We ran rev-vdW-DF2 on TeMoO6 (space group P21/m, No. 11) and found that its mean distance between the tellurium site and the 5 closest atoms is 1.952 Å.